We ran r²SCAN on a Ga atom (bonded to 4 O; 2.55 Å from the defect) at an O vacancy holding two H (charge 0; as one H on metal and a hydroxyl; the missing O was bonded to 3 In; nearest metals In at 2.0 Å, In at 2.1 Å, In at 2.3 Å, Zn at 3.0 Å and Zn at 3.2 Å) in amorphous form of InGaZnO₄ (remark: such values missed their lab check; a learned potential made the glass; it may ionize in a larger cell; includes a lasting rearrangement of the glass) and found that its ⁷¹Ga C_Q is 21.3 MHz and its η (EFG) is 0.38.
We ran r2SCAN+rVV10 on the reaction O-H* + SiH2(NHtBu)2 → O-SiH(NHtBu)2* + H2 (first ligand exchange) on (101) face of α-cristobalite (SiO₂) bearing 4.9 single silanols (≡Si–OH) per square nanometre (in-plane supercell area of 1.63 nm²) and found that its H-H distance at the transition state (a bond that the reaction forms) is 0.96 Å, its TS bond length of the new Si-O bond is 2.04 Å, its TS bond length of the scissile O-H bond is 1.29 Å, its TS bond length of the scissile Si-H bond is 1.70 Å and its saddle-point imaginary-mode frequency (lower bound) is 1021 1/cm.
We ran rev-vdW-DF2 on the reaction Ru(C6H6)(chd)(g) → Ru(s) + 5/3 C6H6(g) + C2H4(g) (chd: 1,3-cyclohexadiene) (remark: this method missed its lab check, putting depositions too far uphill) and found that its ZPE-uncorrected reaction energy (electronic energies only) is -0.81 eV, its Δ_rG at 200 °C, p_i = 1 bar for every gas is -2.16 eV, its Δ_rG at 300 °C, p_i = 1 bar for every gas is -2.42 eV and its Δ_rG at 400 °C, p_i = 1 bar for every gas is -2.68 eV.
We ran optB88-vdW//r2SCAN+rVV10 on the reaction O-H* + WF6 → O-WF5* + HF on a-HfO₂ slab with 6.7 surface OH per nm² (A = 1.19 nm² per cell) (remark: not checked against measurements; one patch of a glass that a learned potential made) and found that its ΔE_rxn (separated reactants → adsorbed products) is -1.58 eV, its overall reaction energy, separated reactants to separated products is -0.89 eV and its desorption energy E_des of the gas-phase product is 0.69 eV.
When an yttrium atom occupying a silicon lattice site in beta-Si₃N₄ (charge -2, spin 1/2, about Cs symmetry, nucleus: Si with 4 N at 1.71 to 1.74 Å, 4.63 Å from the atom with the most spin) is calculated with r2SCAN on HSE06 geometries (remark: this charge is never the stable one; the isotropic part lacks core polarization), the ²⁹Si isotropic hyperfine coupling constant is -107 MHz and the ²⁹Si dipolar hyperfine coupling T (A∥ = a_iso + 2T) is -5.18 MHz.
We ran BEEF-vdW on rev-vdW-DF2 geometries on an ordered monolayer of the silanetriol C6H8O3Si (O-H* + R-Si(OH)3 → O-Si(OH)2R* + H2O, R = phenyl) on (0001)-oriented α-Al₂O₃ with a hydroxylated surface (15.3 bridging OH sites/nm²) (2-molecule cell, 5.11 molecules/nm²) (remark: this kind of calculation missed its lab check; such changes were mostly too negative; the silanes aren't cross-linked) and found that its work function shift relative to the uncoated surface, from the vacuum potential step in the absence of band bending is 1.17 eV.
When bare TaC(100) with adsorbed AlMe2Cl (molecular adsorption, coverage 0.78 nm⁻²) is calculated with rev-vdW-DF2 (remark: the same calculation in r2SCAN+rVV10 missed its lab check), the adsorption energy relative to half a free dimethylaluminum chloride molecule, [AlMe2Cl]2 is -1.46 eV.
We ran RPBE on rescaled rev-vdW-DF2 geometries on Si in place of one Mo atom 0.1 Å below the Mo/Si-terminated tetragonal MoSi2(110) surface (remark: the same calculation in rev-vdW-DF2 missed its lab check on pure metals) and found that its substitutional formation energy E_form (Si supplied by solid silicon, Mo removed to solid molybdenum) is 1.59 eV and its E_segr from a like site at 4.6 Å depth to this site (negative if exothermic) is -2.87 eV.
We ran transition-state theory on HSE06-D3(BJ)//r2SCAN+rVV10 on the reaction Ru(acac)2(CO)2 → Ru(acac)(CO)2* + acac* (Ru(acac)2(CO)2 = bis(acetylacetonato)dicarbonylruthenium) on Cu2O(100) with 5.6 bridging OH per nm² (a model of copper's native oxide) (1.43 nm² cell, gas at 10 Pa) (remark: r2SCAN+rVV10 missed its lab check on sticking probabilities; a lower path may exist; the product can fall back, so it assumes a further step that takes 1 s; with estimated vibrations) and found that its log10 of the site-normalized net reaction rate in s⁻¹ at 150 °C, with competing channels neglected is -16.1, its log10 of the site-normalized net reaction rate in s⁻¹ at 250 °C, with competing channels neglected is -16.2, its log10 of the site-normalized net reaction rate in s⁻¹ at 350 °C, with competing channels neglected is -16.3 and its log10 of the site-normalized net reaction rate in s⁻¹ at 450 °C, with competing channels neglected is -16.3.
We ran rev-vdW-DF2 on the band of the Ti-Cl stretch of Cl bonded to Mo and Ti (one mode per cell) at the reacting site after the step TiCl4 → TiCl3* + Cl* on bare Mo(110) (1.1 nm² cell) (remark: not checked against measurements; the product may have lower forms) and found that its surface-normal component of the infrared intensity per cell is 2.6 km/mol.
When the aqueous oxidation of the Si-Si bond of Si(OH)3-SiH3 (a cluster model of silicon) by peracetic acid (3 further explicit waters, etchant at 1 mol/L, multistep oxidation) is calculated with LC-ωPBE-D3(BJ)/SMD//B3LYP-D4 (remark: this method missed its lab check), the ΔG‡ at 25 °C (maximum rise in G from the reactants or any prior minimum) is 92.2 kJ/mol and the log10 of the per-bond transition state theory rate in s⁻¹ at 25 °C in 1 M etchant is -3.4.
We ran transition-state theory on r2SCAN+rVV10 on one Ar atom in FSG (SiOF) with 7 at.% F (modeled as Si₃₆F₈O₆₈) (diffusion bottleneck of a single cell, in an Si7O7 ring, centered 2.01 Å from the closest atom of the guest-free glass, closest contact d(Ar–O) = 2.72 Å) (remark: not checked against measurements; the glass is a bond-switching model; uncertain by an order of magnitude or more; a real film may be far more permeable) and found that its log₁₀[P/(mol m⁻¹ s⁻¹ Pa⁻¹)] (that cell, dilute gas, 200 °C) is -22.9, its log₁₀[P/(mol m⁻¹ s⁻¹ Pa⁻¹)] (that cell, dilute gas, 400 °C) is -20.3 and its log₁₀[P/(mol m⁻¹ s⁻¹ Pa⁻¹)] (that cell, dilute gas, 900 °C) is -17.6.
We ran r2SCAN+rVV10 on InCl₃ on Si(100)-(2×1) where every dimer carries one OH on one atom and one H on the other, the OH always on the same side of the row (molecular adsorption, coverage 0.85 nm⁻²) (remark: not checked against measurements; counts from the monomer, though the vapour can be largely dimers) and found that its adsorption energy E_ads (negative = exothermic) is -1.49 eV.
We ran r²SCAN on V_O in amorphous In-Ga-Zn-O (In:Ga:Zn = 4:2:3 at. ratio) (168-atom cell, configuration 4, Fermi energy at the conduction band edge, ½O₂ reference) (remark: a learned potential made the glass; not checked against measurements) and found that its ΔE_f(min) + ΔE_m(long-range) for charge state +2 is 3.02 eV.
We ran harmonic transition-state theory on r2SCAN+rVV10//rev-vdW-DF2 on the surface reaction chain-C6(ads) → CCCC(ads) + C2(ads) on the (110) surface of RhAl terminated by Al and Rh (chain-C6: a chain of bare carbon atoms) (remark: the same calculation in rev-vdW-DF2 missed its lab check on barriers) and found that its base-10 logarithm of the forward reaction rate constant in s⁻¹ at 200 °C is -6.5, its base-10 logarithm of the forward reaction rate constant in s⁻¹ at 300 °C is -3.2, its base-10 logarithm of the forward reaction rate constant in s⁻¹ at 400 °C is -0.9 and its 300 °C reverse rate constant per site at unit coverages, log10(k/s⁻¹) is -1.5.
We ran ωB97X-D3(BJ) on gaseous Se(OH)(OMe) (name: hydroxo(methoxo)selenium) and found that its Hirshfeld charge of the selenium atom is 0.22 e, its Hirshfeld charge on the OH ligand is -0.10 e and its Hirshfeld charge of the OMe group is -0.12 e.
When an In atom (bonded to 5 O at 2.05 to 2.23 Å) in amorphous In-Zn oxide (In:Zn = 1:2) (defect-free, quenched sample 1) is calculated with LAK on r2SCAN geometries (remark: such values missed their lab check, which had only other elements; a learned potential made the glass), the C_Q(¹¹⁵In) is 115 MHz.
When the RuH(PF₃) + PF₃ dissociation channel of the isolated RuH(PF₃)₂ molecule is calculated with ωB97M-V//ωB97X-D3(BJ) (remark: not checked against measurements), the D_0 is 1.49 eV.
We ran r2SCAN+rVV10 on Cd-doped polar orthorhombic Hf₀.₅Zr₀.₅O₂ (Pca2₁) with Cd on 9.38% of cation sites and charge-compensating vacancies on 4.69% of O sites (cell and ions relaxed to zero stress, single Zr₁₅Hf₁₄Cd₃O₆₁ SQS cell) (remark: the polar phase is strongly distorted; a more distorted form of the stress-free polar phase is lower) and found that its mean net Bader charge of Cd is 1.35 e, its mean net Bader charge of Hf is 2.72 e, its mean net Bader charge of Zr is 2.69 e and its mean net Bader charge of O is -1.35 e.
We ran rev-vdW-DF2 on an ordered monolayer of the thiol C11H22S (R-SH → RS* + ½ H2, R = undec-10-enyl) on Cu(111) (clean surface) (1-molecule cell, 4.55 molecules/nm²) (remark: without the metal adatoms that real thiolates bind) and found that its N_gauche in the tails is 0 per cell, its average number of bonds formed with the substrate is 2 per molecule and its mean bond length between adsorbate S and surface Cu is 2.29 Å.
We ran r2SCAN+rVV10 on one CO2 molecule in amorphous SiO₂ with one OH group per six Si atoms (Si₃₆O₇₅H₆ model) (diffusion bottleneck of a single cell, in an Si9O9 ring, centered 1.22 Å from the closest atom of the guest-free glass, closest contact d(C–O) = 2.44 Å) (remark: not checked against measurements; the glass is a bond-switching model; a lower path may be missing) and found that its bottleneck energy of the easiest permeation path through the glass, relative to the permeant in vacuum is 1.14 eV, its energy barrier for diffusion along the easiest path through the glass (highest point minus lowest-energy site) is 1.67 eV and its zero-point vibrational energy correction to the permeation barrier height is 0.05 eV.